Calculated properties

## MgZnSeS [P3m1], Mg on Zn's site, in the growth that favours it most
r2SCAN with HSE06 band edges results
remark: Its formation energy is below zero at every Fermi level, so either the crystal takes up this defect in bulk, or a competing phase that would limit it isn't listed
formation energy with Fermi level at valence band top (charge +2): 0.22 eV
formation energy with Fermi level at valence band top (charge 0): -0.27 eV

## AcO$_6$TmW [P312], Mg$_{\mathrm{Tm}}$ defect, growth conditions giving the lowest defect formation energy
r2SCAN with HSE06 band edges results
formation energy with Fermi level at valence band top (charge +2): -0.04 eV
formation energy with Fermi level at valence band top (charge 0): 1.26 eV
formation energy with Fermi level at valence band top (charge -1): 2.50 eV